Simulation summary

Compound & Space group & System & Functional & Lattice parameter a [Å] & Lattice parameter c [Å] & Mass per unit volume [g/cc] & Average nearest-neighbour interatomic distance [Å] & Shortest Cu–X distance (X in the first shell) [Å] & First-shell Cu bond distance (max.) [Å] \\
\hline
Cu2Ti3TeP6O24 & R3 & +3% biaxial strain in the (0001) plane & r²SCAN & 8.923 & 20.48 & 3.415 & 1.627 & 2.224 & 2.393 \\